{"compound": "Ba2CdZnO2S2", "space_group": "P3m1, no. 156", "method": "r²SCAN", "E_f [eV per atom]": -1.9}
{"compound": "Sc2TaBC", "space_group": "C2, no. 5", "method": "r²SCAN", "E_f [eV per atom]": -0.5}